Computed values

compound	system	method	remark	result
14.9 S/nm² adsorbed on the initially bare 4H-SiC (11-20) surface	reaction 1/2 S2(g) → S(surface), surface unit cell of 1.07 nm²	HSE06//r²SCAN+rVV10	r2SCAN+rVV10 missed its lab check on metals; a rebuilt layer, which a real surface needn't reach	average reaction energy from zero to this coverage -1.27 eV; coverage-averaged reaction energy, 7.5 nm⁻² → this coverage -0.49 eV
S/Ge(100), coverage 3.1 S nm⁻², adsorbed on the clean p(2×2) buckled-dimer reconstruction	reaction S(g) → S(surface), surface unit cell of 1.28 nm²	r²SCAN+rVV10	this method missed its lab check on metals; a rebuilt layer, which a real surface needn't reach	average reaction energy from zero to this coverage -4.21 eV
Si(111):OH (1 ML OH on the top Si atoms) after substitution of 7.8 OH nm⁻² by F	reaction OH(surface) + 1/2 F2(g) → F(surface) + 1/2 O2(g) + 1/2 H2(g), surface unit cell of 1.15 nm²	HSE06//r²SCAN+rVV10	r2SCAN+rVV10 missed its lab check on metals	average reaction energy from zero to this coverage -0.60 eV
clean Nb(110) surface after uptake of 19.6 F atoms/nm²	reaction HF(g) → F(surface) + 1/2 H2(g), surface unit cell of 0.92 nm²	r²SCAN+rVV10	this method missed its lab check; a rebuilt layer, which a real surface needn't reach	average reaction energy from zero to this coverage -1.85 eV
AlN(10-10), with one OH on each top Al and one H on each top N, after replacing 1.1 OH per nm² by Br	reaction OH(surface) + HBr(g) → Br(surface) + H2O(g), 0.93 nm² cell	HSE06//r²SCAN+rVV10	not checked against measurements; the starting surface has a lower form	average reaction energy from zero to this coverage -0.15 eV
hydroxylated α-Al2O3(0001), with 15.3 bridging OH per nm², after replacing 10.2 OH per nm² by Br	reaction OH(surface) + 1/2 Br2(g) → Br(surface) + 1/2 O2(g) + 1/2 H2(g), 1.37 nm² cell	r²SCAN+rVV10	not checked against measurements; a rebuilt layer, which a real surface needn't reach	average reaction energy from zero to this coverage 2.45 eV
initially adsorbate-free monoclinic ZrO2(001) (restructured, HCl uptake of 2.8 molecules nm⁻²)	reaction HCl(g) → HCl(surface, split or whole), surface unit cell of 1.07 nm²	r²SCAN+rVV10	not checked against measurements; a rebuilt layer, which a real surface needn't reach	average reaction energy from zero to this coverage -2.18 eV; coverage-averaged reaction energy, 0.9 nm⁻² → this coverage -1.84 eV
clean Ru(0001) surface after uptake of 4.0 I atoms/nm²	reaction I(g) → I(surface), surface unit cell of 0.76 nm²	r²SCAN+rVV10	this method missed its lab check	average reaction energy from zero to this coverage -3.83 eV